Calculated properties

graphite–WSe2 monolayer interface
functional: r²SCAN+rVV10
unrelaxed interfacial cleavage energy: 0.333 J m-2
equilibrium interlayer distance deq: 3.54 Å
contact work function: 4.30 eV
vacuum level change (sheet-covered minus bare surface): 0.207 eV

I4/mmm In(101) on P63/mmc Al5C3N(0001)
functional: r²SCAN+rVV10
remark: this method failed a lab check: work of separation
work of separation (WoS): 0.798 J m-2

LuPO4 (100) (I41/amd) deposited on CuInO2 (01-12) (R-3m)
functional: r²SCAN+rVV10
work of separation (WoS): 1.29 J m-2
shortest distance across the interface: 2.29 Å
potential step due to the interface dipole: 0.551 eV

B1 Ba2 F1 N2 (Pnma, orthorhombic)
functional: r2SCAN
formation enthalpy: -1.97 eV atom⁻¹